{"formula": "tetragonal Cu3AlS4", "sg": "I-42m", "case": "+1.5% axial strain in the [001] direction", "xc": "DFT-r2SCAN", "average transverse strain [%]": -0.624}
{"formula": "tetragonal ordered Hf0.5Zr0.5Hg", "sg": "P4mm", "xc": "DFT-HSE06", "remark": "doubtful: the cell is unstable against strain in DFT", "second-order elastic constant C11 [GPa]": 76.71, "second-order elastic constant C12 [GPa]": 152.1, "second-order elastic constant C13 [GPa]": 90.78, "second-order elastic constant C33 [GPa]": 132.0, "second-order elastic constant C44 [GPa]": 50.60}
{"formula": "hexagonal HfAuZn", "sg": "P-6m2", "xc": "HSE03", "electronic density of states near the Fermi level (within about 0.2 eV) [states/eV per atom]": 0.508, "mean Fermi velocity ⟨vF⟩ [10⁵ m/s]": 6.067}
{"formula": "orthorhombic HfTaNi4Si4", "sg": "Cmmm", "xc": "MACE-MPA-0 (machine-learned potential)", "polycrystalline shear modulus in the Voigt-Reuss-Hill approximation [GPa]": 73.06, "Young's modulus (Voigt–Reuss–Hill average) [GPa]": 191.7, "frequency of the highest optical mode at Γ in the computed cell [1/cm]": 515.3, "ΔH_mix relative to HfNi2Si2 (I4/mmm) and TaNi2Si2 (I4/mmm) [meV atom⁻¹]": 2.973, "ν_VRH": 0.312, "polycrystalline longitudinal sound velocity [km s⁻¹]": 5.489}